DFT results

1. Mg6MnFeO8 (space group #123): r²SCAN+U ΔHf -2.69 eV per atom
2. CsRhUS3 (space group #63): r²SCAN+rVV10 ΔHf -1.41 eV per atom
3. Y3RhPt2Zn3 (space group #189): r²SCAN ΔHf -0.94 eV per atom
4. Rb2FeGeF6 (space group #71): r²SCAN+U ΔHf -2.60 eV per atom
5. Ce3Pr5N8 (space group #166): r²SCAN ΔHf -1.59 eV per atom
6. Na3Mg(CO3)2Cl (space group Fd-3): r²SCAN ΔHf -2.05 eV per atom
7. FeIBr (space group P-1): r²SCAN+U+rVV10 ΔHf -0.56 eV per atom
8. CoHf4S8 (space group #12): r²SCAN ΔHf -1.62 eV per atom
9. RbGdMgTe3 (space group #63): r²SCAN+rVV10 ΔHf -1.42 eV per atom
10. Sc6Ni2Pd (space group #71): r²SCAN ΔHf -0.43 eV per atom
11. TaNbMoMn (space group #216): r²SCAN ΔHf -0.06 eV per atom
12. CdI2 (space group #166): r²SCAN+rVV10 ΔHf -0.71 eV per atom; vs experiment: CdI2 (phase not stated): formation enthalpy = -48.6 kcal/mol, or -0.703 eV/atom (298 K)
13. La5Co2Ni (space group #140): r²SCAN ΔHf 0.00 eV per atom
14. CuC3N2H4Cl3 (space group P-1): r²SCAN+rVV10 ΔHf -0.34 eV per atom
15. Fr2KMoCl6 (space group #225): r²SCAN+U+rVV10 ΔHf -1.95 eV per atom
16. CsNaCeF6 (space group #163): r²SCAN ΔHf -3.56 eV per atom
17. FrLa2AgS4 (space group Cmcm): r²SCAN+rVV10 ΔHf -1.91 eV per atom
18. SrCuAlTe3 (space group #11): r²SCAN+rVV10 ΔHf -0.85 eV per atom
19. Fe4Pd5Pt (space group #123): r²SCAN ΔHf -0.12 eV per atom
20. Mg3TaPt12 (space group P4/mmm): r²SCAN ΔHf -0.69 eV per atom
21. AmO2(IO3)2 (space group #14): r²SCAN+rVV10 ΔHf -1.06 eV per atom
22. Mg4Ga5 (space group #12): r²SCAN ΔHf -0.10 eV per atom
23. HfZrRh2 (space group #63): r²SCAN ΔHf -0.93 eV per atom
24. Y2IrPdIn4 (space group #38): r²SCAN ΔHf -0.71 eV per atom
25. SrFeSn(PO4)3 (space group #148): r²SCAN+U ΔHf -2.51 eV per atom
26. C13H12Cl2O6Zn (space group #2): r²SCAN+rVV10 ΔHf -0.40 eV per atom
27. Hf2PdP2 (space group #194): r²SCAN ΔHf -1.13 eV per atom
28. Hf2Pd3Zn2 (space group #12): r²SCAN ΔHf -0.58 eV per atom
29. NaTaS6 (space group #9): r²SCAN ΔHf -0.76 eV per atom
30. LaNi3Ga2 (space group #191): r²SCAN ΔHf -0.50 eV per atom
31. Ag2ZnInS4 (space group #82): r²SCAN ΔHf -0.49 eV per atom
32. La6Ru2PdBr3 (space group #12): r²SCAN+rVV10 ΔHf -1.12 eV per atom